Calculated properties

According to binary-encounter-Bethe (BEB) theory on G0W0 levels//ωB97X-D3(BJ), gaseous PH2(NHtBu) (name: (tert-butylamino)phosphine) (remark: not checked against measurements) has a total ionization cross section at an incident electron energy of 10 eV of 0.189 Å², a total ionization cross section at an incident electron energy of 12 eV of 0.871 Å², a total ionization cross section at an incident electron energy of 15 eV of 2.74 Å², a total ionization cross section at an incident electron energy of 20 eV of 7.00 Å², a total ionization cross section at an incident electron energy of 30 eV of 13.1 Å² and a total ionization cross section at an incident electron energy of 50 eV of 17.8 Å². At the HSE06-D3(BJ)//r2SCAN+rVV10 level, the etch step (*O)2Si(OH)2 + H2O(g) → (*O)Si(OH)3 + *OH (H2O breaking the Si-O back bond, with a neighbouring group of the surface as the proton's relay; once the site has reacted with 1 H2O) on a-SiO2 with a free-OH surface coverage of 1.4 groups/nm² (Si site, reactant r(Si-O) = 1.61, 1.63, 1.63, 1.64 Å, rupture of the 1.63 Å bond, A_cell = 1.45 nm²) (remark: one patch of a glass that a learned potential made; one site of one small amorphous model; the surface is metastable, as it has a lower form) shows a calculated pre-reaction bandgap of the thin slab with surface states of 7.10 eV, a vacuum-referenced highest occupied eigenvalue of the slab prior to the step of -8.76 eV and a vacuum-referenced lowest unoccupied eigenvalue of the slab prior to the step of -1.66 eV. According to rev-vdW-DF2, the band of the C-H stretch of CH3 bonded to C (the lower in wavenumber of 2 such; one mode per cell) at the reacting site before the step Et* → CH2=CH2* + H* (earlier: Et is adsorbed alone) on bare Mo(110) surface (1.1 nm² supercell) (remark: not checked against measurements) has an IR band intensity per simulation cell (electric field along the surface normal) of 7.7 km/mol. At the DFT (r2SCAN) level, a F_S-N_S pair in 2H-MoS2 (P63/mmc, No. 194) (2H polytype, at the measured lattice, charge 0, C3v symmetry, local vibrational mode: the highest of 3) shows a fractional contribution of the defect's nitrogen atom to the kinetic energy of the mode of 0.80, a fractional contribution of the defect's fluorine atom to the kinetic energy of the mode of 0.14, a fraction of the mode's kinetic energy on a Mo atom 1.97 Å from the defect's N atom of 0.02 and an angle of the mode eigenvector to the crystallographic c axis at the defect's nitrogen atom of 5 degrees. At the RPBE//rev-vdW-DF2 level, the formation of 2 H* from H2* on the Si-terminated (112) facet of tetragonal WSi2 initially covered by 9.6 H adatoms per nm² (1.24 nm² surface supercell) (remark: not checked against measurements; the layer rearranges into a higher form than its reference, and a lower one may exist) shows a reaction energy relative to isolated adsorbed species, without coadsorbate interactions of 0.29 eV. According to PBE0-D3(BJ)//ωB97X-D3(BJ), the gas-phase reaction Si(OCH3)3(CH2CH2CH3) + cyclo[NHSiH2NHSiH2] → Si(OCH3)2(CH2CH2CH3)(NHSiH2NHSiH2OCH3) (second reactant: a molecular model of a silazane ring of two Si; surface modeled: silicon nitride) (remark: not checked against measurements; a structure keeps a stray imaginary mode) has a reaction enthalpy ΔH_r (298 K) of -115.4 kJ/mol. At the rev-vdW-DF2 level, free-standing h-BN monolayer with an Cs adatom (remark: the electrons may not be bound; not checked against measurements) shows a neutral defect formation energy referenced to bcc Cs of 0.45 eV. At the DD-PBE0 on HSE06 geometries level, a Ge_Al-V_N pair in AlN (charge -3, spin 1/2, about Cs symmetry, nucleus: Al with 4 N at 1.81 to 1.94 Å, 3.27 Å from the atom with the most spin, mean of 2 alike) (remark: the isotropic part lacks core polarization) shows an isotropic hyperfine parameter a for ²⁷Al of -4.50 MHz and a b(²⁷Al) = (A_∥ − A_iso)/2 of 0.22 MHz. According to LAK on r2SCAN geometries, O-doped 4H-SiC (P6₃mc, 1.56% of Si sites substituted, 7.6×10²⁰ cm⁻³) (neutral dopants in a periodic supercell, hexagonal site with 4 C neighbours, lattice fixed at the undoped host's r2SCAN values, site symmetry m, without spin-orbit coupling) (remark: not checked against measurements; another form is close in energy, and other methods may prefer it) has a percentage contribution of oxygen to the conduction band minimum (CBM) of 0.5 % and a conduction band edge spin splitting (minority minus majority) of 0.013 eV. According to HSE06 on r2SCAN geometries, a Ga atom (bonded to 4 O; 3.45 Å from the defect) at interstitial H (charge -1; as a hydroxyl; nearest metals Zn at 2.3 Å, Zn at 2.4 Å, In at 2.4 Å, Zn at 2.5 Å and Ga at 3.3 Å) in amorphous In-Ga-Zn-O (In:Ga:Zn = 2:1:2) (remark: such values missed their lab check; a learned potential made the glass; it may ionize in a larger cell; metals trap two of the electrons, and in HSE06 such forms are almost never as stable as charge +1) has a ⁷¹Ga quadrupolar coupling constant C_Q of 7.9 MHz. According to DFT (r2SCAN), an O atom (neighbours Ga at 1.79 Å (which has 4 O), Ga at 1.91 Å (5 O), In at 2.11 Å (5 O), In at 2.51 Å (6 O); 2.61 Å from the defect) at interstitial H (charge -1; as H on metal; nearest metals Ga at 1.6 Å, In at 2.5 Å, Ga at 2.7 Å, Ga at 2.8 Å and In at 3.5 Å) in amorphous In-Ga oxide (In:Ga = 1:2) (remark: such values missed their lab check; a learned potential made the glass; usually not the lowest form at this charge; includes a lasting rearrangement of the glass) has a nuclear quadrupole coupling constant C_Q of ¹⁷O of 3.00 MHz and a quadrupolar asymmetry of 0.74. At the r2SCAN-D4//ωB97X-D3(BJ) level, the gas-phase formation of GeI4 and HCl from GeClI3 and HI by protonolysis shows a reaction enthalpy ΔH_r (298 K) of -8.6 kJ/mol. According to r2SCAN with semicore states, an O atom (bonded to 2 Ga and 2 Zn at 1.84 to 2.41 Å) in amorphous oxide of Ga and Zn in the atomic ratio 1:1 (quenched, defect-free, sample ID 8) (remark: such values missed their lab check; a learned potential made the glass) has a nuclear quadrupole coupling constant C_Q of ¹⁷O of 4.60 MHz. At the harmonic transition-state theory on optB88-vdW//rev-vdW-DF2 level, AlH3Cl* → AlH2Cl* + H* on the Al-terminated Ni2Al3(10-11) surface (remark: the same calculation in rev-vdW-DF2 missed its lab check on barriers) shows a lg(k_fwd/s⁻¹) at 200 °C of 10.2, a lg(k_fwd/s⁻¹) at 300 °C of 10.9, a lg(k_fwd/s⁻¹) at 400 °C of 11.3 and a base-10 logarithm of the per-site reverse rate constant in s⁻¹ at 300 °C and unit coverages of 8.3. According to DD-r2SCAN, a Cd_C center in C (Fd-3m, No. 227) (spin state with total moment 2 μB for defect charge 0 and 1 μB for defect charge -1) (remark: such values missed their lab check) has an emission bandwidth at 0 K for electron capture by a center of charge 0 of 0.20 eV and a 0 K emission peak width (FWHM) for capture of a VBM hole by the -1 charge state of 0.19 eV. According to r2SCAN+rVV10 on rev-vdW-DF2 geometries, an ordered monolayer of the phosphonic acid C11H23O3P (R-PO(OH)2 → RPO3H* + ½ H2, R = undec-10-enyl) on pristine NiAl(110) (remark: this kind of calculation missed its lab check) has a most favorable packing density by energy per molecule (3.46 or 4.33) of 4.33 molecules/nm².